Computed values

Calculations on alpha-WB (uniaxial strain ε = -3% along [001]) with PET-OMAD-S (machine-learned potential) yield an energy difference ΔE with respect to the unstrained lattice of 12.15 meV atom⁻¹ and a uniaxial stress (+ tensile, − compressive) of -13.02 GPa.

Calculations on Hf3ZrNb2N6 (P3m1, No. 156) (under biaxial strain of +2.4% in the (0001) plane, other dimensions fixed) with r2SCAN (remark: doubtful) yield an energy difference ΔE with respect to the unstrained lattice of 25.34 meV atom⁻¹.

Calculations on BaSrTi2O6 (Amm2, No. 38) (uniaxial strain ε = +1.5% along [001]) with PBE yield an energy difference ΔE with respect to the unstrained lattice of 0.180 meV atom⁻¹ and a uniaxial stress (+ tensile, − compressive) of 0.469 GPa.

Calculations on SnGe3 (P-4m2, No. 115) (uniaxial strain ε = +2% along [110]) with GFN1-xTB (tight binding) yield an energy difference ΔE with respect to the unstrained lattice of 2.058 meV atom⁻¹ and a uniaxial stress (+ tensile, − compressive) of 1.249 GPa.

Calculations on TaNi3Cu3Ga (Pmmm) (-0.8% uniaxial strain along [100]) with PET-OMat-S (machine-learned potential) yield an energy difference ΔE with respect to the unstrained lattice of 0.118 meV atom⁻¹ and a uniaxial stress (+ tensile, − compressive) of -0.373 GPa.

With PBEsol, we obtain for ZrNb5N6 (R32) (+3% biaxial strain in the (10-10) plane) an energy difference ΔE with respect to the unstrained lattice of 37.19 meV atom⁻¹ and a direction-averaged in-plane stress σip (positive for tension) of 17.98 GPa.

With SevenNet-l3i5 (machine-learned potential), we obtain for NbReB (Fmmm, No. 69) (uniaxial strain ε = +3% along [001]) an energy difference ΔE with respect to the unstrained lattice of 8.938 meV atom⁻¹ and a uniaxial stress (+ tensile, − compressive) of 7.561 GPa.

With SevenNet-0 (machine-learned potential), we obtain for MoWO6 (P4mm, No. 99) (-0.8% isotropic strain within the (001) plane) an energy difference ΔE with respect to the unstrained lattice of 2.481 meV atom⁻¹ and a direction-averaged in-plane stress σip (positive for tension) of -3.328 GPa.

Calculations on ZnBi2O6 (Pmn21) (+2.4% uniaxial strain along [010], other dimensions held) with MACE-MPA-0 (machine-learned potential) (remark: doubtful) yield an energy difference ΔE with respect to the unstrained lattice of 0.508 meV atom⁻¹ and a uniaxial stress (+ tensile, − compressive) of -0.469 GPa.

With PBE, we obtain for Pb2GaSbO6 (P4/mmm, No. 123) (-1% isotropic strain within the (100) plane) an energy difference ΔE with respect to the unstrained lattice of 2.518 meV atom⁻¹ and a direction-averaged in-plane stress σip (positive for tension) of -2.885 GPa.

Calculations on Ni4AuCuSn2 (Amm2, No. 38) (uniaxial strain ε = -1% along [100]) with SevenNet-l3i5 (machine-learned potential) yield an energy difference ΔE with respect to the unstrained lattice of 0.425 meV atom⁻¹ and a uniaxial stress (+ tensile, − compressive) of -0.977 GPa.

Calculations on TaNb3Co8 (R3m) (+0.8% uniaxial strain along [0001]) with SevenNet-l3i5 (machine-learned potential) yield an energy difference ΔE with respect to the unstrained lattice of 0.540 meV atom⁻¹ and a uniaxial stress (+ tensile, − compressive) of 1.710 GPa.

With PET-OMat-S (machine-learned potential), we obtain for MgZnO2 (P3m1, No. 156) (uniaxial strain ε = +1.5% along [0001]) an energy difference ΔE with respect to the unstrained lattice of 1.083 meV atom⁻¹ and a uniaxial stress (+ tensile, − compressive) of 1.930 GPa.

Calculations on Rb4SnO4 (P-1, No. 2) ([100] axis strained by +3%, remaining dimensions unchanged) with WC yield an energy difference ΔE with respect to the unstrained lattice of 3.483 meV atom⁻¹ and a uniaxial stress (+ tensile, − compressive) of 1.614 GPa.

With r2SCAN+rVV10, we obtain for trigonal Te (P3221) (-2.25% biaxial strain in the (0001) plane) an energy difference ΔE with respect to the unstrained lattice of 3.419 meV atom⁻¹ and a direction-averaged in-plane stress σip (positive for tension) of -0.705 GPa.

With PET-OMAD-S (machine-learned potential), we obtain for ZrTiPd2Si4 (Pm, No. 6) (-1% isotropic strain within the (100) plane) an energy difference ΔE with respect to the unstrained lattice of 1.595 meV atom⁻¹ and a direction-averaged in-plane stress σip (positive for tension) of -1.673 GPa.

With SevenNet-l3i5 (machine-learned potential), we obtain for LiAu2 (P-3m1, No. 164) (+3.6% isotropic strain within the (0001) plane) an energy difference ΔE with respect to the unstrained lattice of 26.10 meV atom⁻¹ and a direction-averaged in-plane stress σip (positive for tension) of 6.005 GPa.

With PET-OMat-S (machine-learned potential), we obtain for Ti2Ru3Al3 (P-4m2, No. 115) (+1.6% isotropic strain within the (100) plane) an energy difference ΔE with respect to the unstrained lattice of 2.724 meV atom⁻¹ and a direction-averaged in-plane stress σip (positive for tension) of 1.776 GPa.

Calculations on InP (uniaxial strain ε = -2.25% along [110]) with PET-OMat-S (machine-learned potential) yield an energy difference ΔE with respect to the unstrained lattice of 3.583 meV atom⁻¹ and a uniaxial stress (+ tensile, − compressive) of -1.944 GPa.

With SevenNet-l3i5 (machine-learned potential), we obtain for K2OsCl5Br (I4mm, No. 107) (+1.5% isotropic strain within the (001) plane) an energy difference ΔE with respect to the unstrained lattice of 0.436 meV atom⁻¹ and a direction-averaged in-plane stress σip (positive for tension) of 0.160 GPa.

Calculations on CuInSe2 (P-4m2) (+1% biaxial strain in the (001) plane) with r2SCAN yield an energy difference ΔE with respect to the unstrained lattice of 0.833 meV atom⁻¹ and a direction-averaged in-plane stress σip (positive for tension) of 0.627 GPa.

With MACE-MPA-0 (machine-learned potential), we obtain for Pt3NiGeSi3 (Pm, No. 6) (+1.6% isotropic strain within the (001) plane) an energy difference ΔE with respect to the unstrained lattice of 5.071 meV atom⁻¹ and a direction-averaged in-plane stress σip (positive for tension) of 3.307 GPa.

Calculations on SiGe (Imm2, No. 44) (-2.25% isotropic strain within the (100) plane) with PET-OMAD-S (machine-learned potential) yield an energy difference ΔE with respect to the unstrained lattice of 10.91 meV atom⁻¹ and a direction-averaged in-plane stress σip (positive for tension) of -3.603 GPa.

Calculations on a nanosheet of Hf3TiSe8 (+1% in-plane uniaxial strain perpendicular to the shortest lattice vector, other dimensions fixed) with PET-OMat-S (machine-learned potential) yield an energy difference ΔE with respect to the unstrained lattice of 0.866 meV atom⁻¹ and a uniaxial membrane stress (negative in compression) of 0.660 N/m.

With PBEsol, we obtain for orthorhombic MgGeN2 (-0.75% isotropic strain within the (001) plane) an energy difference ΔE with respect to the unstrained lattice of 1.489 meV atom⁻¹ and a direction-averaged in-plane stress σip (positive for tension) of -2.600 GPa.

With PBE+D3(BJ), we obtain for rock-salt LaAs (Fm-3m) (-3.6% biaxial strain in the (001) plane, other dimensions held) an energy difference ΔE with respect to the unstrained lattice of 51.14 meV atom⁻¹ and a direction-averaged in-plane stress σip (positive for tension) of -8.684 GPa.

Calculations on SiSn (Fmmm, No. 69) (-3.6% isotropic strain within the (010) plane) with PBEsol yield an energy difference ΔE with respect to the unstrained lattice of 25.08 meV atom⁻¹ and a direction-averaged in-plane stress σip (positive for tension) of -3.721 GPa.

With PET-OMAD-S (machine-learned potential), we obtain for Ti3Pt2CuAl6 (Imm2, No. 44) (+2% isotropic strain within the (010) plane) an energy difference ΔE with respect to the unstrained lattice of 6.791 meV atom⁻¹ and a direction-averaged in-plane stress σip (positive for tension) of 3.596 GPa.

With PET-OMAD-S (machine-learned potential), we obtain for Hf2NbO6 (P-3m1) (+1.5% uniaxial strain along [1-100], other dimensions held) an energy difference ΔE with respect to the unstrained lattice of 2.953 meV atom⁻¹ and a uniaxial stress (+ tensile, − compressive) of 5.954 GPa.

Calculations on Sn2GeSi7 (R3m) (+3% biaxial strain in the (0001) plane, other dimensions held) with GFN1-xTB (tight binding) yield an energy difference ΔE with respect to the unstrained lattice of 17.87 meV atom⁻¹ and a direction-averaged in-plane stress σip (positive for tension) of 3.681 GPa.

With LDA, we obtain for La4Y2O9 (C2/m, No. 12) (+1.6% isotropic strain within the (001) plane) an energy difference ΔE with respect to the unstrained lattice of 2.766 meV atom⁻¹ and a direction-averaged in-plane stress σip (positive for tension) of 1.806 GPa.

With r2SCAN, we obtain for ScInN2 (P4/mmm) (+1% uniaxial strain along [001]) an energy difference ΔE with respect to the unstrained lattice of 0.880 meV atom⁻¹ and a uniaxial stress (+ tensile, − compressive) of 2.302 GPa.